* substrate-free ZrO₂ film 6 cation layers thick, cut parallel to the (001) plane of the monoclinic P21/c crystal, bare 2×1 supercell of 54 Å² with 1 Y substituting for Zr and 1 interstitial H, dopants in the surface cation layer: PBEsol on r2SCAN+rVV10 geometries (remark: not checked against measurements) E_sol (bixbyite Y₂O₃ and H₂O consumed, monoclinic ZrO₂ released) -1.324 eV per Y, ΔE_vac(doped) − ΔE_vac(undoped) with ΔE_vac taken as dopant-side face minus far face -1.19 eV